Calculated properties

Sc2In2YN5 (R-3m) was studied in PET-OMAD-S (machine-learned potential) (remark: without LO-TO splitting), where its highest-frequency Γ mode without LO–TO splitting equals 615 1/cm.

ZnPt2Ga (I4/mmm) was studied in PET-OMat-S (machine-learned potential) (remark: without LO-TO splitting), where its highest-frequency Γ mode without LO–TO splitting equals 178 1/cm.